DFT results

Task: estimate the PBEsol result for GaAlP2 [P3m1].
Answer: elastic constant C33 180.6 GPa, elastic constant C44 38.59 GPa, polycrystalline Poisson's ratio ν (Hill average) 0.265, empirically estimated Vickers hardness 7.218 GPa, speed of sound (longitudinal, polycrystalline) 6.783 km s⁻¹ and transverse sound velocity vt of the polycrystalline aggregate 3.838 km s⁻¹

Q: What does LDA give for Ba2SrSi6 [P-3m1]?
A: The mean density of states in a window of roughly ±0.2 eV centred on EF is 0.315 states/eV per atom.

Task: estimate the AM05 result for γ-magnesium orthogermanate.
Answer: average electron effective mass 0.32 m_0

Q: What does PBEsol give for corundum-type rhodium(III) oxide ((10-10)-plane biaxial strain: +1%)?
A: The direction-averaged hole mass mh (harmonic mean) is 2.228 m_0 and the average in-plane stress (tensile positive) is 3.045 GPa.